First-principles data

Calculations on the (0001) facet of hexagonal IrAl3 intermetallic (P6_3/mmc, #194) (Al termination above IrAl) with r2SCAN meta-GGA yield an outward displacement of the outermost Al atoms relative to the slab centre of -0.08 Å.
Calculations on barium vacancy migration in orthorhombic Ba2Nb2TeO10 (Pbca, #61) (ion charge: 2, path: the easiest) with r²SCAN on a learned potential's paths yield a migration barrier E_m of 1.50 eV.
Calculations on a tetragonal barium niobium oxide BaNb5O8(1 1 0) slab (P4/m, #83) (O (out of NbO2) termination above NbO (out of NbO2), NbO2 and BaNb) with r2SCAN meta-GGA yield an average surface stress (f_xx + f_yy)/2 (positive in tension) of 1.5 N/m.
Calculations on tellurium on the antimony site in rhombohedral Sb2Te2S (R-3m, #166) (in the growth environment that most promotes this defect) with r²SCAN+rVV10 with HSE06 band edges (remark: further charges may be stable) yield a ΔH_f (E_F = E_VBM + E_g/2) of 0.70 eV.
Calculations on Ba4PN (P2/m) with r²SCAN+rVV10 yield a nearest-neighbour bond length d(Ba–N) of 2.77 Å and a nearest-neighbour bond length d(Ba–P) of 3.09 Å.
With r²SCAN+rVV10, we obtain for a monoclinic SnSbSe3(1 0 1) slab (P2_1/m, #11) (SnSe termination above Se) a work function φ of 4.78 eV.
With r2SCAN meta-GGA, we obtain for a dilute B solute on Si's site in C40 TaSi2 (P6222) (remark: with a chemical potential of -0.22 eV for the replaced atom) a solution enthalpy referenced to the pure solute element of 1.20 eV.
With r²SCAN with HSE06 band edges, we obtain for aluminum at the magnesium position in orthorhombic Mg5(BO3)3F (Pnma, #62) (on the 4c site with fractional coordinates (0.08, 0.25, 0.0)) a number of unpaired spins in charge state +1 of 0.00, a number of unpaired spins in charge state 0 of 1 and a number of unpaired spins in charge state -1 of 0.00.